First-principles data

1. SiO2(101) (α-cristobalite, 4.9 single silanols/nm²), band of the rock of CH3 bonded to Si (the highest in wavenumber of 3 such; 3 modes per cell) at the reacting site before the step O-SiMe3* + ZrCp(NMe2)3 → O-Zr(C5H5)(NMe2)2* + SiMe3(NMe2) (earlier: SiMe3(NMe2) binds at O-H and loses NMe2 as HNMe2), 1.6 nm² cell: r2SCAN+rVV10 (remark: not checked against measurements) infrared band strength per cell for out-of-plane polarisation 36 km/mol